Within optB88-vdW//rev-vdW-DF2, the reaction Pt(acac)* + H* → Pt* + Hacac* on Pt(111) (Hacac: acetylacetone (enol), acac: acetylacetonate) (remark: the same calculation in rev-vdW-DF2 missed its lab check; the saddle is only one stage's, and another may be higher; DFT didn't follow the whole path) is found to have a ΔE‡ from the separately adsorbed reactants of 0.64 eV. Within r2SCAN+rVV10, one Pb atom on free-standing graphene with a six-atom hole (one ring) (at the transition state for passing through) is found to have a perpendicular distance from the mid-plane of the sheet of 0.00 Å, a Bader effective charge of Pb, positive for electron loss of 0.98 e, a Hirshfeld moment on Pb of 0.00 μ_B, a net magnetic moment (spin) of 0 μ_B, a shortest Pb–C interatomic distance of 2.35 Å and an energy cost of deforming the sheet of 0.16 eV.